At the r²SCAN with semicore states level, an O atom (bonded to 1 In, 1 Ga and 2 Zn at 1.86 to 2.26 Å) in amorphous 1:3:2 indium-gallium-zinc oxide (quenched structure 8, no defects) (remark: such values missed their lab check; a learned potential made the glass) shows a ¹⁷O quadrupolar coupling constant C_Q of -2.57 MHz.
According to r²SCAN+rVV10, a 6-atom Fe cluster on bare GaAs(110) (lowest form found, unreacted with the surface) (remark: this method missed its lab check; a larger cell may hold a lower, longer shape; rests on an intact structure that is metastable against reacting with the surface) has an energy gain per atom on clustering of isolated adatoms (positive if clustering is favourable) of 0.60 eV, an adatom detachment energy (one atom, final state an isolated adatom) of 1.06 eV, a formation energy per atom relative to the bulk metal of 1.48 eV, a per-atom atomisation energy of the adsorbed cluster into gas-phase atoms, leaving the clean slab of 3.40 eV and an E_3 + E_3 − EN (adsorbed clusters, N the total number of atoms) of 1.20 eV.
According to r²SCAN on r²SCAN+rVV10 geometries, a surface N atom (bonded to 2 Si, and to Ti of the adsorbate; 0.3 Å below the adsorbate-free surface's top heavy atom; N-Si 1.70 to 1.75 Å, N-adsorbate Ti 2.13 Å; one of 2 alike) beside reacted Ti(NMe2)4 (split into C6H18N3Ti (on N and Si) and C2H6N (on Si)) on bare β-Si3N4 (0001) surface (areal coverage of 0.67 per square nanometer) (remark: the surface is metastable, as it has a lower form; other products may be lower) has a ground-state Bader charge of N of -2.08 e and a final-state Bader charge of N, including the core-hole charge of -1.62 e.
According to ωB97M-V/SMD//B3LYP-D4 with no outer waters, [Zr(C9H6NO)(OH)3(H2O)] in water (distorted octahedral, singlet, ligand bound by 1 phenolic O and 1 ring N; ligand, in any protonation state: 8-hydroxyquinolinate) has a partial charge on Zr from IAO population analysis of 1.69 e, an intrinsic atomic orbital charge on the 8-hydroxyquinolinate ligand of -0.42 e, a net charge of the inner-sphere water molecule in the intrinsic atomic orbital basis of 0.16 e, a mean IAO partial charge on the OH ligands of -0.47 e and an IAO charge on the most positive H of 0.435 e.
According to r²SCAN, interstitial K at the Frank partial of vacancy type in Si [Fd-3m] (Burgers vector 1/3⟨111⟩, line along ⟨110⟩, fault plane (111), core structure: 5/7 ring, with every atom fourfold, one defect per 15.4 Å of line) has a shortest interatomic distance to K at the core in charge state +1 of 3.03 Å, a q_Löwdin(K) at the dislocation core, defect charge q = +1 of 0.82 e, a distance of the lowest-energy site from the dislocation core centre, charge state +1 of 2.2 Å and a percentage excess in Voronoi volume, in the pristine core, at its preferred site in charge state +1 of 1.0 %.
At the r²SCAN+rVV10 on rev-vdW-DF2 geometries level, an ordered monolayer of the alcohol C8H18O (R-OH → RO* + ½ H2, R = octyl) on adsorbate-free Al(111) surface (molecules packed at 3.63 per nm², 1 to a cell) (remark: not checked against measurements) shows a bare-surface work function Φ0 of 4.17 eV.
According to r²SCAN+rVV10//rev-vdW-DF2, Co(CH3CH(CH3)NC(CH2)NCH(CH3)CH3)(iPr-amd) adsorbed on Co/Si-terminated CoSi2(110) (iPr-amd: N,N'-diisopropylacetamidinate) (remark: the same calculation in rev-vdW-DF2 missed its lab check) has a formation energy referenced to solid Co and gas-phase CH4, NH3 and H2 of 14.26 eV.
At the r²SCAN ΔSCF level, the B(Al)-Sc(Al) complex in 2H-AlN (charge 0, atom: B with 4 N at 1.62 to 1.72 Å, part of the defect) (remark: such values missed their lab check, which had only other elements) shows a B 1s XPS chemical shift vs. B on the Al site (q = 0) of -0.08 eV, a B 1s initial-state CLS vs. B_Al (q = 0) of -0.09 eV and a final-state contribution to the B 1s core-level shift relative to B on the Al site in charge state 0 of 0.01 eV.
At the HSE level, the N(O)-Sr(La) complex in A-type La2O3 (charge +3, spin 1/2, on the O site with 4 La at a mean 2.39 Å, about C1 symmetry, nucleus: La with 6 O at 2.36 to 2.60 Å and 1 N at 2.68 Å, 2.68 Å from the atom with the most spin, mean of 2 alike) shows a Voronoi atomic spin population ρ of 0.001 electrons and a f-projected spin magnetization within the atom's PAW sphere of 0.001 electrons.
According to rev-vdW-DF2//r²SCAN+rVV10, the reaction Ti(NMe2)4 → Ti(NMe2)3* + NMe2* (dissociative adsorption) on clean (111) surface of Ir (1.02 nm² simulation cell) (remark: not checked against measurements) has a binding energy before reaction (negative if bound) of -2.84 eV, a reaction energy relative to the separated reactants of -2.73 eV and an energy of reaction from isolated reactants to product, at the best site identified of -3.12 eV.
According to TASK, V_O with 2 N substituting for 2 adjacent O, near the amorphous HfO2/amorphous In3GaZn2O8 interface (depth in a-In3GaZn2O8 = 0.5 Å, relative to interface 1) (remark: one site in one model; involves a charge at which two N have bonded as N2 or its anion; the defect moves or rebonds away from this site; the same calculation in HSE06 missed its lab check) has an E(+6/+5) − EV, with EV of amorphous In3GaZn2O8 of 1.05 eV.
At the r²SCAN level, an O atom (bonded to 2 In and 1 Ga; 2.71 Å from the defect) at an O vacancy (charge +2; the missing O was bonded to 3 In and 1 Ga; nearest metals In at 2.4 Å, In at 2.5 Å, Ga at 2.7 Å, In at 2.7 Å and Ga at 3.2 Å) in a-InGaO (In:Ga = 1:1) (remark: not checked against measurements; a learned potential made the glass; the structure isn't a minimum in HSE06; without the cell's charged background, about 0.2 eV higher per unit of positive charge; with the core hole its sign may differ) shows an initial-state oxygen 1s core-electron binding energy minus its mean value in the film without defects of -0.66 eV and a defect-induced initial-state shift in the O 1s binding energy of the same atom of -0.06 eV.
According to harmonic transition-state theory on r²SCAN+rVV10//rev-vdW-DF2, the H-transfer step from adsorbed CH3CH2I to the W(110) surface, CH3CH2I* → CH3CHI* + H* (remark: the same calculation in rev-vdW-DF2 missed its lab check on barriers; the path may rise further; only an estimate, as no saddle converged; a reactant or product has no intact minimum; further bonds break past the saddle) has a decadic logarithm of the forward rate coefficient in s⁻¹ at 200 °C of 10.9, a decadic logarithm of the forward rate coefficient in s⁻¹ at 300 °C of 11.0, a decadic logarithm of the forward rate coefficient in s⁻¹ at 400 °C of 11.2 and a log10 of the reactive sticking coefficient at 300 °C of 0.0.
At the HSE06 band edges on the r²SCAN+rVV10 line-up level, a ferroelectric Pca2_1 Hf0.5Zr0.5O2(001) film sandwiched between W(110) electrodes under short-circuit conditions (8 cation planes thick, ordered alloy, bcc W strained to fit the film, abrupt single-domain model, polarization counted from cubic fluorite, with Mo in place of all the outermost cations and 1 O added for each outermost cation at its top interface, polarized toward the top interface) (remark: this method missed its lab check) shows an electron injection barrier at the electrode from which the polarization points away of 2.01 eV, a φBn at the interface where P points from the film into the electrode of 2.65 eV, a p-type SBH (polarization away from the interface) of 3.78 eV and a Φp (P pointing toward the interface) of 3.14 eV.
At the PBEsol + a wind-force scattering model level, the jump of one host Si atom into a neighboring Si vacancy in Ti5Si3 [P63/mcm] (3.97 Å jump with fractional vector 0.39, 0.61, 0) (remark: the same calculation in r2SCAN missed its lab check; may be far off, as the crystal has few carriers; not relaxed in its magnetic state; another atom leaves its site on the way; its sign is often wrong in transition metals) shows an electron-wind parameter K = ρZ_wind for I ∥ jump vector, counted negative when the wind drives the atom along the electron flow of 282 uOhm cm.
At the r²SCAN ΔSCF on r²SCAN+rVV10 geometries level, a Cl atom (in AlCl2; bonded to Al) of the adsorbed product of the step AlCl3 → AlCl2* + Cl* on bare Ta(110) slab (areal coverage of 0.81 per square nanometer) (remark: not checked against measurements; the product may have lower forms) shows a Cl 2p3/2 BE shift, initial-state part (adsorbate-free surface WF added, reference: Cl bonded to Al in gas-phase AlCl3) of -0.58 eV.
According to transition-state theory with Eckart tunneling on PBE0-D3(BJ)//ωB97X-D3(BJ), the gas-phase conversion of Mo(CH2CHCH2)4 to Mo(CH2CHCH2)3Cl via protonolysis by HCl with release of CH3CHCH2 (remark: the same calculation in ωB97M-V missed its lab check on rates) has a log₁₀ of the rate coefficient in cm³ molecule⁻¹ s⁻¹ at 100 °C in the high-pressure limit of -23.0, a log₁₀ of the rate coefficient in cm³ molecule⁻¹ s⁻¹ at 200 °C in the high-pressure limit of -20.9, a log₁₀ of the rate coefficient in cm³ molecule⁻¹ s⁻¹ at 300 °C in the high-pressure limit of -19.4 and a log₁₀ of the rate coefficient in cm³ molecule⁻¹ s⁻¹ at 400 °C in the high-pressure limit of -18.4.
At the LAK on r²SCAN geometries level, an O atom (bonded to 3 In; 1.84 Å from the defect) at interstitial H (charge +1; as a hydroxyl; nearest metals In at 2.5 Å, In at 2.6 Å, In at 2.7 Å, In at 2.7 Å and Ga at 3.2 Å) in amorphous In-Ga oxide (In:Ga = 2:1) (remark: such values missed their lab check; a learned potential made the glass) shows a ¹⁷O quadrupolar coupling constant C_Q of 3.99 MHz.
According to r²SCAN, the recoil ejection of MgF from the surface of initially bare MgO(100), with O replaced by 2 F at 5.7 per nm² (collective outward-normal kick to MgF including bridging ligands, 1 Mg-O, 3 Mg-F and 2 F-Mg surface bonds, Mg 0.16 Å below the highest atom, 1.41 nm² cell, 0 K) has a mean Bader charge on the bonded F neighbors before the kick of -0.87 e, a mean Bader charge on the bonded Mg neighbors before the kick of 1.68 e and a mean Bader charge on the bonded O neighbors before the kick of -1.65 e.
At the r²SCAN level, Co on Ti's site at the I2 stacking fault on (0001) in Ti [P63/mmc] (remark: this method probably overstates the magnetism) shows a dNN(Co), site closest to fault plane of 2.855 Å, a shortest interatomic distance to Co at a site far from the fault of 2.624 Å and a relaxation volume at a bulk-like site far from the fault plane of -6.5 Å³.
According to r²SCAN, In(Zn) in zinc-blende ZnSe (lowest-energy structure taken separately for each charge) (remark: not checked against measurements) has a defect relaxation volume in charge state +1 at EF = E_VBM of 15.0 Å³, a relaxation volume of the defect with charge +1, electron chemical potential at the CBM of 25.5 Å³, a biaxial strain coefficient of the formation energy ((001) plane, tensile strain positive) in charge state +1, Fermi energy at the valence-band maximum of -50 meV/% and a strain derivative of the defect formation energy under uniaxial tension along [110], charge state +1, Fermi level at the VBM of -25 meV/%.
According to HSE06 on r²SCAN+rVV10 geometries, antipolar Pbca Hf0.5Zr0.5O2 co-doped with 3.12% Sc on the cation sublattice and 1.56% F on the anion sublattice (0 GPa, Zr16Hf15ScO63F quasirandom supercell, single configuration) (remark: not checked against measurements) has a calculated E_gap (counting any defect levels) of 5.66 eV.
At the r²SCAN+rVV10 level, one N2 molecule in Y2O3 glass (at one cell's bottleneck, in a ring of 4 Y and 4 O atoms, centred 1.33 Å from the nearest atom of the undisturbed glass, closest contact N to O 2.00 Å) (remark: a learned potential made the glass; bonds of the glass change; the gas is partly an ion, which semilocal DFT favours; a lower path may be missing) shows a site-to-site jump distance across the barrier of 3.0 Å, a max net atomic shift over the hop (glass atoms only) of 2.1 Å, a barrier height of that single hop above the higher of its two minima, at coarser numerical settings of 1.05 eV and a diffusion barrier of that individual hop from its more stable site, with coarser settings of 1.16 eV.
At the r²SCAN level, a Ga atom (bonded to 4 O; 3.81 Å from the defect) at interstitial H (charge -1; as a hydroxyl; nearest metals Ga at 2.4 Å, Zn at 2.5 Å, Ga at 2.7 Å, Zn at 2.8 Å and Ga at 2.9 Å) in a-GaZnO (Ga:Zn = 2:1) (remark: such values missed their lab check; a learned potential made the glass; metals trap two of the electrons; includes a lasting rearrangement of the glass) shows a ⁷¹Ga quadrupolar coupling constant C_Q of -17.3 MHz and an asymmetry parameter η of the electric field gradient tensor of 0.71.
At the RPBE ΔSCF on r²SCAN+rVV10 geometries level, a Co atom (bonded to 5 C, and to Cu of the surface; one of 2 alike) of intact adsorbed Co2(CO)8 on bare Cu(111) slab (areal coverage of 1.14 per square nanometer) (remark: its lab check passed, but had no case like this; its calibration, in a metal, may not carry over; at best metastable, as a reacted form is lower; less sure for a transition metal in a compound) shows a Co 2p3/2 binding energy (referenced to the Fermi level, calibrated to one measured line) of 779.61 eV.
At the HSE06 on r²SCAN+rVV10 geometries level, Sc,P co-doped antipolar orthorhombic Pbca HfO2 with 3.12% Sc and 3.12% P on the cation sites (0 GPa, Hf30ScPO64 quasirandom supercell, single configuration) (remark: not checked against measurements) shows a highest occupied electronic level measured from that of the polar Pca2_1 structure, with energies lined up at the anions of -0.01 eV and a CBO with respect to the polar Pca21 phase, aligned at the anions of -0.16 eV.
At the B2GP-PLYP-D3(BJ)//ωB97X-D3(BJ) level, the gas-phase dissociation ZrH(vinyl)3 → Zr(vinyl)3 + H (remark: not checked against measurements) shows a BDE at 0 K of 2.97 eV.
According to HSE06 on r²SCAN+rVV10 geometries, monoclinic P21/c HfO2 with 6.25% cation-site Er doping and 1.56% of O sites vacant for charge compensation (film constrained in plane to the (001) net of the polar phase, biaxially strained by -2%, own lowest-energy orientation, alloy modeled by one Hf30Er2O63 SQS) (remark: not checked against measurements; 4f levels left out) has an offset of the highest occupied level from that of the polar Pca2_1 film, aligned at the anions of -0.10 eV and a conduction band minimum relative to that of the polar Pca21 film (aligned at the anions) of 0.32 eV.
According to LAK on r²SCAN geometries, an O atom (bonded to 3 Ga; 3.70 Å from the defect) at an O vacancy holding two H (charge 0; as two H on metals; the missing O was bonded to 2 Ga and 1 Zn; nearest metals Ga at 1.7 Å, Ga at 1.9 Å, Zn at 2.0 Å, Ga at 3.0 Å and Ga at 3.2 Å) in a-GaZnO (Ga:Zn = 5:1) (remark: such values missed their lab check; a learned potential made the glass) has a ¹⁷O quadrupolar coupling constant C_Q of 5.37 MHz.
At the RPBE level, cluster of 2 Sb atoms on Rh(111) (most stable configuration found, no reaction with the surface) (remark: the same calculation in r2SCAN+rVV10 missed its lab check) shows an energy gain per atom on clustering of isolated adatoms (positive if clustering is favourable) of -0.01 eV, an adatom detachment energy (one atom, final state an isolated adatom) of -0.02 eV and a per-atom atomisation energy of the adsorbed cluster into gas-phase atoms, leaving the clean slab of 3.97 eV.
At the HSE level, the P(Si)-Ti(Si) complex in 4H-SiC [P6_3mc] (4H polytype, charge 0, spin 1/2, on the quasi-cubic site of Si and the quasi-cubic site of Si, about C1 symmetry, nucleus: Si with 4 C at 1.87 to 1.90 Å, 3.03 Å from the atom with the most spin) (remark: the isotropic part lacks core polarization) shows a ²⁹Si a_iso of -22.5 MHz and a ²⁹Si anisotropic hyperfine parameter b (with A∥ = a + 2b) of -0.73 MHz.
At the rev-vdW-DF2 level, the SiH2I2* → SiHI2* + H* reaction on dmap-precovered (1.9 dmap/nm²) NiSi(111) with Ni/Si termination (1.54 nm² cell, dmap: 1-dimethylamino-2-propoxide) (remark: not checked against measurements; the layer rearranges into a lower form than its reference; the layer has a lower arrangement that the search missed) shows a reaction energy E_rxn, non-interacting separate adsorbates of -1.15 eV.